First-principles data

Task: estimate the r2SCAN+rVV10 result for Cu_5 cluster on the clean α-MoO3(010) surface (lowest-lying isomer found, unreacted with the support) (remark: this method missed its lab check; an atom lies within the surface; includes a change of depth between the clusters).
Answer: E_3 + E_2 − E_N (adsorbed clusters, N the total number of atoms) -0.31 eV

Task: estimate the r2SCAN+rVV10 result for the Ni_5 cluster on the clean wurtzite ZnO(10-10) surface (lowest-lying isomer found, unreacted with the support) (remark: this method missed its lab check; rests on an intact structure that is metastable against reacting with the surface).
Answer: E_3 + E_2 − E_N (adsorbed clusters, N the total number of atoms) 1.23 eV